Computed values

GGA-PBEsol predicts that TaSiBi [P4/nmm] (remark: doubtful) has an average DOS within approximately ±0.2 eV of the Fermi level of 0.284 states/eV per atom. GGA-PBEsol gives NaLuS2 [R-3m] an orientationally averaged electronic relative permittivity εr,∞ of 5.506, a zero-frequency electronic refractive index (directional average) of 2.346 and a linear birefringence (e-ray index minus o-ray index) of -0.344. rigid-ion Morse (force field) gives MgZn3O4 [I-42m] (+0.5% uniaxial strain along [100]) a volume of 11.8 A^3/atom. GGA-PBEsol predicts that zinc vanadium germanide (ZnVGe) [P4/nmm] has a lowest zone-centre optic mode frequency (negative when imaginary) of 94.57 1/cm, an e-ph resistivity at 300 K (I ∥ ab) of 25.43 μΩ·cm, a c-axis resistivity due to electron-phonon scattering at 300 K of 88.56 μΩ·cm, an e-ph coupling constant of 0.421 and an electron mean free path at 300 K of 4.452 nm. MS1 predicts that ordered Mg0.4Cd0.6S [R3m] (-0.75% equibiaxial strain in (0001)) has an E_strained − E_unstrained of 1.030 meV per atom and a mean biaxial stress (tension positive) of -0.781 GPa. r²SCAN gives scandium silver selenide (ScAgSe2) [R3m] (+3% [0001] uniaxial strain) a low-frequency dielectric constant of 17.9. r²SCAN predicts that CuInSiS4 [I-4] (-0.5% biaxial strain in the (001) plane) has a low-frequency dielectric constant of 9.0. PBEsol+D3 predicts that calcium magnesium germanide (CaMgGe) [F-43m] has a formation energy per atom of -0.53 eV/atom.